Computed values

DFT-HSE06 run on AuPt2Sc3 (P4/mmm, no. 123) finished: electronic DOS in a window of about ±0.4 eV centered on the Fermi energy = 0.443 states/eV per atom
DFT-r2SCAN run on CuPt2 (R-3m, no. 166) finished: electronic DOS in a window of about ±0.2 eV centered on the Fermi energy = 0.842 states/eV per atom, Fermi-surface average of v_F = 5.393 10⁵ m/s
r2SCAN+rVV10 run on MgCoAs (Pnma), (110) surface, 10.1 Å film (remark: doubtful) finished: vacuum work function = 4.02 eV
DFT-HSE06 run on GaIn6N7 (Imm2, no. 44), neutral In interstitial, supercell size: 28 atoms finished: theoretical largest energy gap near the Fermi level = 0.395 eV, theoretical E_LUMO − E_HOMO = 0.000 eV
BLYP run on Zr6RuSi2 (P-62m) finished: ΔE_f = -0.52 eV/atom
LAK run on BiOsSe (P2_1/c, no. 14) (remark: doubtful: it includes the strain energy of another functional's geometry) finished: ΔE_f = 0.08 eV/atom
PET-OMat-S (machine-learned potential) run on ordered Hf1.5Zr0.5Co (Pmc2_1, no. 26) (remark: without LO-TO splitting) finished: top zone-centre optical mode = 228 cm⁻¹
r2SCAN+rVV10 run on Ni3VSe4 (P-43m, no. 215), neutral Se vacancy, relative to the pure elements, supercell of 32 atoms finished: energy of formation = 3.28 eV
optB88-vdW run on MnW2Ti (F-43m, no. 216) finished: electronic DOS in a window of about ±0.4 eV centered on the Fermi energy = 0.684 states/eV per atom
DFT-r2SCAN run on Al2Zn2Y (I4/mmm, no. 139) finished: unit-cell edge length a = 4.077 Å, lattice parameter c = 10.92 Å
PBEsol+DMFT run on Cu5Co2 (C2/m, no. 12) finished: largest paramagnetic-state d-shell local moment at long times = 0.827 μ_B, maximum equal-time d-shell moment = 1.591 μ_B, mass enhancement m*/m = 2.207
DFT-r2SCAN run on NbHf4C4 (I4/m, no. 87), neutral C vacancy, relative to the pure elements, supercell of 36 atoms finished: energy of formation = 2.22 eV